First-principles data

| Compound | Symmetry | System | Method | Remark | Result |
|---|---|---|---|---|---|
| Mo2N | I41/amd | Si migration by the vacancy mechanism, on Mo's site, paired with a vacancy of Mo | RPBE on r2SCAN geometries | not checked against measurements; the host's order may not be its lowest; the perfect host can distort, which makes this less sure; the ideal crystal is unstable in this method; may not be converged with the cell's size | Eb(solute–vacancy), with Eb > 0 for attraction 0.02 eV |
| a Si dangling bond (backed by two Ge and one Si) with Al in place of the Si near the interface of HfO2/SiO2 on Si0.75Ge0.25(001) strained to Si | - | 0.6 Å into the Si0.75Ge0.25 from interface 4, the lower (001) face of Si0.75Ge0.25 against SiO2 | TASK | one site in one model; the defect moves or rebonds away from this site; the same calculation in HSE06 missed its lab check | energy of the 0/-2 transition level relative to the valence-band edge of Si0.75Ge0.25 0.11 eV |
| Al-terminated Al3Ti(110) surface with adsorbed Al(N(CH3)2)I | - | - | r2SCAN+rVV10//rev-vdW-DF2 | the same calculation in rev-vdW-DF2 missed its lab check | formation energy E_f with respect to solid aluminum and gaseous CH4, NH3, HI and H2 -1.31 eV |
| the gas-phase abstraction MoO2I2 + CH3 → MoO2I + CH3I | - | - | CCSD(T)//ωB97X-D3(BJ) | the same calculation in ωB97M-V missed its lab check on transition metals' reaction enthalpies | molar reaction enthalpy ΔrH at T = 298 K 48.6 kJ/mol |
| MeCHO adsorbed on amorphous SiO2 with 4.1 Si-CH3 per nm² | - | coverage 0.69 per nm², intact | RPBE-D3//r2SCAN+rVV10 | not checked against measurements; one small patch, and a learned potential made the glass; at best metastable, as a reacted form is lower in r2SCAN+rVV10 | adsorption energy (negative if bound) -0.48 eV |
| a-Si3N4 with an areal density of 4.3 per nm² for NH2 and 4.3 per nm² for NH | - | bis(ethylcyclopentadienyl)ruthenium adsorbed on a full inhibitor layer of butyltrihydroxysilane (bound by Si(nBu)(OH)3 + NH2* → SiC4H11O3* + NH3; 3.4 per nm²), less one molecule per cell,, supercell area of 1.16 nm² | r2SCAN+rVV10 | one patch of a glass that a learned potential made; the reference layer relaxed to a lower form; the slab has a lower form | shortest distance from the molecule's C to an inhibitor's H 2.10 Å; height of the precursor Ru atom above the topmost heavy atom of the undisturbed layer -2.0 Å; Bader charge of the adsorbate 0.02 e |
| acetic acid adsorbed on bare wurtzite ZnO(10-10) | - | coverage 0.75 per nm², reacted: split into C2H3O2 (on Zn) and H (on O), 1 O-H bond opened | r2SCAN+rVV10 | - | shortest bond length between an O atom of the adsorbate and an Zn atom of the surface 1.93 Å; shortest bond length between an H atom of the adsorbate and an O atom of the surface 0.96 Å |
| clean Ru(0001) surface | - | tricarbonyl(trimethylenemethane)ruthenium adsorbed on a full inhibitor layer of aniline (bound by aniline → C6H6N* + ½ H2; 1.9 per nm²), supercell area of 1.57 nm² | r2SCAN+rVV10 | - | shortest carbon–ruthenium distance, from the molecule to the surface 1.94 Å; height of the precursor Ru atom above the topmost heavy atom of the undisturbed layer 0.1 Å; Bader charge of the adsorbate -1.50 e |
| aqueous conversion of [In(C2H5O7P2)(OH)(H2O)3]⁻ (octahedral, singlet, ligand bound by 2 phosphoryl O, protonated at alcohol O and phosphoryl O) to [In(C2H6O7P2)(OH)2(H2O)3]⁻ (pentagonal bipyramidal, singlet, ligand bound by 2 phosphoryl O, protonated at alcohol O and phosphoryl O ×2) | - | balanced by liquid water; ligand, in any protonation state: 1-hydroxyethane-1,1-diphosphonate | r2SCAN-D4/SMD//B3LYP-D4 with no outer waters | not checked against measurements | standard Gibbs energy change at 25 °C 30.0 kJ/mol |
| atomic Cl adsorbed on hydroxylated monoclinic HfO2(-111), with 2.3 terminal OH, 2.3 bridging OH and 2.3 H2O per nm² | - | adsorbate density 0.76 nm^-2 | r2SCAN+rVV10 | - | shortest bond length between an Cl atom of the adsorbate and an Hf atom of the surface 2.59 Å; smallest H-acceptor separation among surface-donated O-H···Cl hydrogen bonds 2.29 Å |
| (10-10)-oriented AlN functionalized with a single NH2 at every surface Al site and a single H at every surface N site | - | reaction NH2* + H2S → SH* + NH3 (surface group's replacement), simulation cell of area 0.93 nm² | RPBE//r2SCAN+rVV10 | not checked against measurements | activation barrier (from an intermediate) 1.26 eV; ΔE‡ relative to separated reactants 1.31 eV; Ea,rev (from adsorbed products) 1.45 eV; overall barrier Eb (biggest climb from any state to a downstream state, up to and including desorption) 1.31 eV |
| reaction NiCp2* → Ni(Cp)* + (Cp)* on Ni-terminated δ-Ni2Si(100) (axes b < a < c) precovered with 6.4 CH3 per nm² | - | A = 1.57 nm² | harmonic transition-state theory on RPBE//rev-vdW-DF2 | a lower path may have been missed; DFT didn't follow the whole path; may be too fast, as any rise to the separated fragments isn't counted; the reactant is unbound in this method, so this means little | log10 of the forward rate coefficient in s⁻¹ at 200 °C -7.6; log10 of the forward rate coefficient in s⁻¹ at 300 °C -4.0; log10 of the forward rate coefficient in s⁻¹ at 400 °C -1.5 |
| interstitial O2 molecule in 1:1:2 amorphous In-Ga-Zn oxide (ratio In:Ga:Zn) | - | cavity-adjacent position occupied in the 0 charge state by spin-triplet O2, both O atoms uncoordinated by metal | HISS | a learned potential made the glass; not checked against measurements, and a related check on crystals missed; one site in one model | trap depth Ec − Et (0/−) 1.03 eV |
| gas-phase dissociative ionization e⁻ + Mg(NEtMe)(OH) → Mg(OH) + NEtMe⁺ (rearranged) + 2 e⁻ | - | - | ωB97M-V//ωB97X-D3(BJ) | not checked against measurements | thermodynamic threshold energy at 0 K 8.15 eV |
| dissociation of adsorbed AlH3Br into adsorbed AlH2Br and an adsorbed H atom on Al-terminated γ-TiAl(110) | - | - | rev-vdW-DF2 | - | stretched Al-H bond length in the TS geometry (bond breaking) 2.29 Å; ν‡ (magnitude of the imaginary frequency, fixed slab) 425 cm⁻¹; net charge on the adsorbate at the saddle point (Bader partitioning) -1.97 e; E_ZPE(TS) − E_ZPE(IS) -0.07 eV |
| hydroxylated ZrO2(-111) in the monoclinic phase, with 4.5 bridging OH/nm² | - | reaction O-H* + HfCpCl3 → O-HfCl3* + CpH (HfCpCl3 = trichloro(cyclopentadienyl)hafnium), supercell area of 1.33 nm² | optB88-vdW//r2SCAN+rVV10 | r2SCAN+rVV10 missed its lab check on barriers; a higher saddle may lie on the way; includes a rearrangement of the surface | activation barrier from the adsorbed state 0.99 eV |
| zinc blende indium phosphide | F-43m, #216 | H_i–H_i, charge 0, atom: In with 4 P at 2.54 to 2.59 Å, 2.4 Å from the defect | r2SCAN | - | In Bader charge q (ground state) 0.84 e; Bader charge difference Δq of In (defective minus pristine crystal) 0.02 e |
| α-Al2O3 | R-3c | C on O's site, charge -1, spin 1/2, about C2 symmetry, nucleus: O with 4 Al at 1.86 to 1.94 Å, 2.9 Å from the atom with the most spin, mean of 2 alike | HSE06 | - | ¹⁷O isotropic hyperfine coupling constant -10.4 MHz; uniaxial hyperfine constant b of the oxygen-17 nucleus (A∥ = a + 2b) -2.60 MHz; ¹⁷O quadrupole coupling constant 2.23 MHz; nuclear quadrupole coupling asymmetry η 0.68; spin density integrated over the atom's Voronoi cell 0.016 electrons; site-projected net spin of s character (PAW sphere) 0.001 electrons |
| amorphous mixed oxide of indium, gallium and zinc in the atomic proportions 2:1:1 | - | In atom (bonded to 5 O; to 6 O without the defect; 2.29 Å from the defect) at an O vacancy (charge +2; the missing O was bonded to 2 In and 2 Zn; nearest metals Zn at 1.8 Å, Zn at 2.1 Å, In at 2.3 Å, In at 2.7 Å and Ga at 3.3 Å) | r2SCAN | not checked against measurements; a learned potential made the glass; includes a lasting rearrangement of the glass; without the cell's charged background, about 0.2 eV higher per unit of positive charge; with the core hole its sign may differ | initial-state ΔBE(In 1s) vs. the In mean in the defect-free film 0.07 eV; In 1s binding energy shift without final-state effects, relative to the same atom in the absence of the defect 0.16 eV |
| the aqueous conversion of [MoO2(C6H5O2)2] (distorted octahedral, singlet, ligand bound by 2 phenolic O and 2 phenolic OH, protonated at coordinated phenolic O ×2) to [MoO(C6H4O2)(C6H5O2)(OH)] (octahedral, singlet, ligand bound by 3 phenolic O and 1 phenolic OH, protonated at coordinated phenolic O) | - | balanced by liquid water; ligand, in any protonation state: catecholate | PBE0-D3(BJ)/SMD//B3LYP-D4 with no outer waters | not checked against measurements | standard Gibbs energy change at 25 °C -4.1 kJ/mol |
| the reaction cyclo[C(CH3)CH2CH2CH2CH2]* → cyclo[C(CH3)CH2CH2CH2CH]* + H* on Al/Sc-terminated Al3Sc(111) | - | - | RPBE//rev-vdW-DF2 | - | activation energy from the adsorbed reactant 0.49 eV |
| SiClF2_ad → SiClF_ad + F_ad on IrSi (011) (Si-terminated, axes b < a < c) | - | - | RPBE//rev-vdW-DF2 | not checked against measurements | energy change of the surface reaction, each species adsorbed on its own -0.49 eV |
| one He atom on free-standing monolayer h-BN with a four-atom hole (one N and its three neighbours) whose 6 rim atoms each carry one H | - | - | rev-vdW-DF2 on r2SCAN+rVV10 geometries | r2SCAN+rVV10 missed its lab check on the few such cases measured; partly strain, at r2SCAN+rVV10's lattice constant | ΔETS for permeation (vs. free gas) 0.281 eV; permeation barrier from the physisorbed state 0.302 eV |
| dissociation of adsorbed CHNH2 into adsorbed NH2 and CH on the Al-terminated RuAl(100) surface | - | - | r2SCAN+rVV10//rev-vdW-DF2 | the same calculation in rev-vdW-DF2 missed its lab check | activation energy from the adsorbed reactant 0.71 eV |
| α-quartz GeO2 | P3121 | vacancy of Ge next to interstitial H, charge -1, atom: O with 1 H at 1.02 Å and 1 Ge at 1.72 Å, 1.0 Å from the defect | PBEsol ΔSCF on r2SCAN geometries | such values missed their lab check | O 1s core-level shift (CLS) referenced to the ideal bulk crystal -1.39 eV |
| the gas-phase oxidative addition Rh(acac) + H2O → RhH(acac)(OH) | - | acac: acetylacetonate | transition-state theory with Eckart tunneling on CCSD(T)//ωB97X-D3(BJ) | the same calculation in ωB97M-V missed its lab check on rates; a ground state's spin is unsure; needs a change of spin, so may be far slower; may be far slower at low pressure; its basis overbinds saddles with such heavy atoms, so the barrier is probably too low | log10 k (k in cm³ molecule⁻¹ s⁻¹, 100 °C, singlet path, high-pressure limit) -11.2; log10 k (k in cm³ molecule⁻¹ s⁻¹, 200 °C, singlet path, high-pressure limit) -11.8; log10 k (k in cm³ molecule⁻¹ s⁻¹, 300 °C, singlet path, high-pressure limit) -12.2; log10 k (k in cm³ molecule⁻¹ s⁻¹, 400 °C, singlet path, high-pressure limit) -12.4 |
| the first transition state in the aqueous cleavage of the Ga-O bond of Ga(OH)2(H2O)-OIn(OH)2(H2O) (a cluster model of an oxide of In, Ga, Zn or Sn, such as IGZO or ITO) by oxalic acid | - | 3 further explicit waters, etchant at 1 mol/L, a path on which the metal first binds the new group; at this point: Ga-O forms | B3LYP-D4/C-PCM | - | Ga-O bond distance (bond to the leaving group) 1.924 Å; absolute value of the imaginary frequency 72 cm⁻¹; length of the partially formed Ga-O bond 2.537 Å; angle of the bond being formed to the leaving-group bond 74 deg |
| the first transition state in the aqueous cleavage of the Ge-Ge bond of GeH(GeH3)(SiH3)-GeH3 (a cluster model of SiGe) by OH⁻ | - | 3 further explicit waters, etchant at 1 mol/L, direct path with no adduct; at this point: Ge-O forms, Ge-Ge breaks and H transfer | B3LYP-D4/C-PCM | - | Ge-Ge bond distance (bond to the leaving group) 2.691 Å; absolute value of the imaginary frequency 44 cm⁻¹; length of the partially formed Ge-O bond 2.134 Å; angle of the bond being formed to the leaving-group bond 176 deg |
| cubic indium oxide | - | Fe_In, charge +2, spin 3/2, on the In site with 6 O at a mean 2.18 Å, about S6 symmetry, nucleus: In with 6 O at 2.10 to 2.33 Å, 3.33 Å from the atom with the most spin, mean of 6 alike | DD-PBE0 on HSE06 geometries | the isotropic part lacks core polarization | isotropic hyperfine coupling constant a_iso for ¹¹⁵In 17.8 MHz; anisotropic ¹¹⁵In hyperfine interaction constant b (A∥ = a + 2b) 1.79 MHz |
| otherwise H-covered Si(001)-2×1, with one Ge atom just under the site | - | reaction Cl* + H* → HCl(g) (recombinative desorption) at neighbouring atoms of two dimers in one row (Si-Cl and Si-H), 2.36 nm² cell | HSE06-D3(BJ)//r2SCAN+rVV10 with a ωB97M-V cluster correction | not checked against measurements | reaction energy, final state = products on the surface before desorption 3.20 eV |
| bare TiN(100) versus amorphous SiO2 with 4.1 OH per nm² | - | initial uptake of bis(cyclopentadienyl)dihydridomolybdenum after the inhibitor acetylacetone (enol) (100 Pa; a full layer wherever it stays), precursor at 10 Pa | transition-state theory on r2SCAN+rVV10 (no better than guessing on published processes) | this method missed its lab check on sticking probabilities; first steps on ideal surfaces, not a film's selectivity; one patch of a glass that a learned potential made; the slab has a lower form; this approach missed its lab check on selectivity; uptake on SiO2 may be too high; uptake on TiN(100) may be too low | orders of magnitude in uptake-rate ratio, TiN(100) over SiO2, at 350 °C -35.9 |
| missing O atom near the interface of amorphous SiO2 with amorphous InGaZnO4, atomistic model 2 | - | distance from interface 2 into the amorphous InGaZnO4: 6.4 Å | HSE06 | one site in one model; shallow levels aren't counted; includes a wider rearrangement of the stack; a lower structure may be missing | charge state stable throughout the band gap of amorphous InGaZnO4 2 e |